Calculated properties

- reduced-density amorphous InGaZnO4 (ρ = 5.24 g cm⁻³), Zn atom (bonded to 4 O; 3.39 Å from the defect) at interstitial H (charge +1; as a hydroxyl; nearest metals Ga at 2.3 Å, Zn at 2.6 Å, In at 2.6 Å, Zn at 3.1 Å and Zn at 3.4 Å): r2SCAN meta-GGA (remark: such values missed their lab check; a learned potential made the glass) ⁶⁷Zn C_Q 25.6 MHz, EFG asymmetry parameter η 0.43